Computed values

Ge$_{4}$PbSi$_{3}$ in Pm, #6 by PET-MAD-S 1.6 (machine-learned potential) -> formation energy 0.2 eV/atom
Al$_{4}$InN$_{6}$Sc in P3m1, #156 by rVV10 (remark: doubtful: it includes the strain energy of another functional's geometry) -> formation energy -1.2 eV/atom
Al$_{3}$As$_{2}$P in I$\bar{4}$m2, #119 by MACE-MPA-0 (machine-learned potential) -> formation energy -0.5 eV/atom
Cd$_{3}$Cs$_{2}$N$_{2}$Se in P6/mmm, #191 by PBE+D3 (remark: doubtful: it includes the strain energy of another functional's geometry) -> formation energy 0.1 eV/atom
SnSb in P-6m2 by LDA (remark: doubtful: it includes the strain energy of another functional's geometry) -> formation energy 0.1 eV/atom
ordered K$_{0.5}$Li$_{0.5}$Ta$_{0.5}$Nb$_{0.5}$O$_{3}$ in R3, #146 by PBE (remark: doubtful: it includes the strain energy of another functional's geometry) -> formation energy -2.6 eV/atom
AlKO$_{6}$Zr$_{2}$ in Amm2, #38, relaxed from the Cm phase by MACE-MPA-0 (machine-learned potential) -> formation energy -2.9 eV/atom
LaYAl2O6 in R32 by r²SCAN -> formation energy -3.7 eV/atom
Al$_{2}$N$_{7}$PSb$_{6}$ in Cm, #8 by PET-OMat-S (machine-learned potential) -> formation energy 0.1 eV/atom
W2N in I41/amd by PBE (remark: doubtful: it includes the strain energy of another functional's geometry) -> formation energy -0.1 eV/atom [measured: W2N (face-centred cubic, Fm-3m): formation enthalpy -17.2 kcal/mol]
1T-NiTe$_{2}$ in P$\bar{3}$m1, #164 by LDA (remark: doubtful: it includes the strain energy of another functional's geometry) -> formation energy -0.3 eV/atom [measured: formation enthalpy -21 kcal/mol (298 K)]
wurtzite SZn by MACE-MPA-0 (machine-learned potential) -> formation energy -0.8 eV/atom [measured: SZn (zincblende, F-43m): formation enthalpy -206 kJ/mol (298.15 K)]
Nb$_{3}$O$_{8}$Ru in Immm, #71 by MACE-MPA-0 (machine-learned potential) -> formation energy -2.3 eV/atom
BaCaZr2O6 in Imm2 by RPBE (remark: doubtful: it includes the strain energy of another functional's geometry) -> formation energy -3.2 eV/atom
CdO$_{3}$Si in Imm2, #44 by PBEsol -> formation energy -2.0 eV/atom [measured: CdO3Si (phase not stated): formation enthalpy -1189 kJ/mol (298 K)]
MgO$_{5}$Sn$_{4}$ in R3m, #160 by PBE -> formation energy -1.2 eV/atom
Cu$_{2}$NiPt in R3m, #160 by PBEsol -> formation energy 0.0 eV/atom
HgPtSeTe in P4/mmm, #123 by optB88-vdW -> formation energy 0.0 eV/atom
Ag$_{3}$AsO$_{3}$ in R3c, #161 by r²SCAN (remark: doubtful: it includes the strain energy of another functional's geometry) -> formation energy -0.7 eV/atom
B$_{4}$MnNb in Pmmm, #47 by MACE-MPA-0 (machine-learned potential) -> formation energy -0.5 eV/atom
ordered Zr$_{0.75}$Hf$_{0.25}$O$_{2}$ in Pmmm, #47 by SevenNet-l3i5 (machine-learned potential) -> formation energy -3.3 eV/atom
Al$_{2}$BiLaO$_{6}$ in I$\bar{4}$2m, #121 by PBE (remark: doubtful: it includes the strain energy of another functional's geometry) -> formation energy -2.6 eV/atom
Mo$_{2}$N$_{3}$W in P6$_{3}$/mmc, #194 by PBE (remark: doubtful: it includes the strain energy of another functional's geometry) -> formation energy -0.3 eV/atom
BRu$_{2}$V$_{3}$Zr in Fd$\bar{3}$m, #227 by PBE -> formation energy -0.1 eV/atom